ωB97M-V//r²SCAN+rVV10 with a CCSD(T) cluster correction predicts that the reaction Si3H8(g) + H* → SiH3* + Si2H6(g) (exchange with a surface group; the molecule's Si atom gives one of its own H atoms to the leaving group, and takes the surface's) at a surface Si atom on H-covered Si(001)-2×1, strained by −1.5% in its plane (2.29 nm² cell) (remark: not checked against measurements) has an adsorption energy of the reactant before it reacts (negative values mean binding) of -0.58 eV, an energy of the separated products relative to the separated reactants of -0.28 eV, a ΔE_rxn from the separated reactants to the adsorbed products, prior to desorption of -0.69 eV and an energy required to desorb the gaseous product of 0.41 eV.